Calculated properties

| Compound | Symmetry | Case | Method | Result |
|---|---|---|---|---|
| GeSiN2O | #9 | - | DFT-LDA | lattice parameter a 9.097 angstrom; unit-cell parameter b 5.617 angstrom; unit-cell parameter c 4.964 angstrom; volumetric mass density 3.790 g/cm3; nearest-neighbor distance averaged over all atoms 1.690 angstrom; cell angle beta (conventional cell) 90.73 deg |
| Sc2AlAs3 | #71 | - | GGA-PBE | mean atomic volume 20.1 Å3/atom |
| CdZnO2 | R3m | (11-20) surface, 5.1 Å film | GGA-PBE | EA 4.59 eV |
| In3GaBi4 | I-42m | - | PET-OMat-S (machine-learned potential) | formation energy from the elements 0.04 eV per atom |